DFT results

Cd4TeSe3 (Pmm2)
functional: a model fitted to full electron-phonon transport (PBEsol, on bands fitted to HSE06's)
peak n-type power factor (PF): 7.9 μW/(cm K²)